| formula | space group | case | functional | result |
|---|---|---|---|---|
| Ga1 Hf5 N4 | I4/m | at 6 GPa | PET-MAD-S 1.6 (machine-learned potential) | lowest optical phonon at the zone centre (negative if imaginary) 81.28 cm⁻¹ |
| Fe3 Nb2 Sn2 | R3m | - | MACE-MPA-0 (machine-learned potential) | volume 15.7 Å³ per atom |
| Ga3AlP4 | P-4m2 | - | GFN1-xTB (tight binding) | volume 22.2 Å³ per atom |
| Cu1 N1 Zr2 | R3m | - | PET-OMat-S (machine-learned potential) | bulk modulus 131 GPa |
| Cs1 Ge1 Rb1 S4 Th1 | P2/m | - | r2SCAN | formation energy -1.48 eV per atom |
| YZrC2 | P4/mmm | on the lattice of YZrN2 | r2SCAN | mean distance to the nearest neighbour 2.360 Å; mean distance from the C site to its 6 nearest neighbours 2.363 Å |
| Na2 S3 Se1 Ta2 | P3m1 | - | r²SCAN+rVV10+SOC | volume 18.0 Å³ per atom |
| ordered Zn0.5Cd0.5O | P-6m2 | - | HSE06 | volume 13.7 Å³ per atom |
| B1 Co1 | Cmcm | +1.12% shear strain between [010] and [100] | PBEsol | lowest optical phonon at the zone centre (negative if imaginary) 202.7 cm⁻¹ |
| S2 Te1 Zn3 | I-4m2 | - | PBEsol | mean electron effective mass 0.13 electron masses |
| Mg1 Pb2 S1 Se2 | Imm2 | - | r²SCAN+SOC | hole mass (harmonic mean over directions) 0.213 m_e |
| ordered Cd0.25Hg0.75Te | I-42m | - | PBEsol | shear modulus (Hill average) 14.16 GPa; Young's modulus (Hill average) 38.18 GPa; elastic constant C11 52.70 GPa; elastic constant C12 36.44 GPa; elastic constant C13 36.44 GPa; elastic constant C33 52.61 GPa |